Simulation summary

* H-covered Si0.5Ge0.5(100)(2×1) (two H per dimer, one on each atom), recoil ejection of Ge from the surface, kick along the outward normal to the Ge atom, which has 3 Ge-Ge and 1 Ge-Si bonds to the surface and lies 2.66 Å below the highest atom, 1.22 nm² cell at 0 K, one trajectory after a recoil of 11.21 eV: r²SCAN molecular dynamics restoring force on the germanium atom at t = 9.7 fs 4.16 eV/Å, restoring force on the germanium atom at t = 20.75 fs 3.42 eV/Å, restoring force on the germanium atom at t = 32.67 fs 1.72 eV/Å, restoring force on the germanium atom at t = 43.49 fs 1.27 eV/Å, restoring force on the germanium atom at t = 56.69 fs 1.33 eV/Å, restoring force on the germanium atom at t = 72.09 fs 1.65 eV/Å